First-principles data

r²SCAN gives CsAuSe3 (C2/c) an average distance d_avg from Se to the 2 nearest atoms of 2.406 Å. r²SCAN gives AgBSe2 (C2/c) an average distance d_avg from Se to the 2 nearest atoms of 2.068 Å.